At the PBE+D3(BJ) level, SeF4 (space group P2_12_12_1) (remark: doubtful) shows a me* of 2.89 m_e.

According to r2SCAN meta-GGA, Al2AsSb (space group P3m1) has a lattice parameter along the a axis of 4.179 Å, a c of 20.70 Å, a density of 3.989 g/cm³, a nearest-neighbor distance averaged over all atoms of 2.529 Å, a shortest Sb nearest-neighbour distance of 2.610 Å and a longest Sb–neighbour distance in the first coordination sphere of 2.673 Å.

According to PET-OMat-S (machine-learned potential), K2MgSnF6 (space group Fm-3m) (at 5 GPa) has a V/N of 15.5 Å3/atom.

According to HSE06@PBE, a sheet of Pt2Se3S has a theoretical smallest valence-to-conduction band gap at the same k-point of 2.231 eV.

According to DFT (PBEsol), PtNi4Zn5 (space group C2/m) (+1.5% uniaxial strain along [100]) has a V/N of 12.1 Å3/atom.

At the PET-OMat-S (machine-learned potential) level, Ti2MoAlC2 (space group P6_3mc) (-1% biaxial strain in the (11-20) plane) shows a strain energy of 3.099 meV atom⁻¹ and an average in-plane normal stress (+ tensile, − compressive) of -4.034 GPa.

According to PET-OMat-S (machine-learned potential), Cd2BiCl (space group R-3m) has a c11 of 19.48 GPa, a c12 of 39.09 GPa, a c13 of 28.16 GPa, a c33 of 46.00 GPa and a c44 of -2.05 GPa.

At the GFN1-xTB (tight binding) level, Ti4CN (space group I-4m2) (+2% uniaxial strain along [100]) shows a strain energy of 2.634 meV atom⁻¹ and a uniaxial stress σ (positive in tension) of 3.288 GPa.